| crystal | case | functional | remark | result |
|---|---|---|---|---|
| 3C-SiC (space group F-43m) with 1.56% of the C atoms replaced by Ga (7.6×10²⁰ cm⁻³) | non-SOC calculation, ordered array of neutral impurities, host at its undoped r2SCAN lattice constants | TASK on r2SCAN geometries | not checked against measurements | calculated mean energy of the lowest minority-spin impurity band in the gap (above the valence band edge) 1.05 eV; calculated bottom of the lowest minority-spin impurity band in the gap (above the valence band edge) 0.88 eV; calculated top of the lowest minority-spin impurity band in the gap (above the valence band edge) 1.51 eV; occupation of the lowest in-gap minority-spin impurity band 96 %; share on Ga of the lowest minority-spin impurity band in the gap 32 %; contribution of the neighbors of Ga to the lowest minority-spin impurity band in the gap 26 % |
| In-substituted 3C-SiC (F-43m) at a doping level of 1.8×10²¹ atoms/cm³ (3.7% of C lattice positions) | non-SOC calculation, ordered array of neutral impurities, host at its undoped r2SCAN lattice constants | r²SCAN | not checked against measurements | calculated mean energy of the lowest minority-spin impurity band in the gap (above the valence band edge) 1.32 eV; calculated bottom of the lowest minority-spin impurity band in the gap (above the valence band edge) 0.88 eV; calculated top of the lowest minority-spin impurity band in the gap (above the valence band edge) 2.35 eV; occupation of the lowest in-gap minority-spin impurity band 97 %; share on In of the lowest minority-spin impurity band in the gap 34 %; contribution of the neighbors of In to the lowest minority-spin impurity band in the gap 29 % |